First-principles data

Ga₃Al₃As₂Sb₄ (space group Pmm2), silicon at the arsenic position (Si_As), sublattice concentration 1/8; LDA; calculated energy gap between occupied and unoccupied states 0.000 eV
lutetium oxyselenide (space group P6₃/mmc); r²SCAN+D3(BJ); reciprocal of the direction-averaged inverse hole effective mass 0.668 m0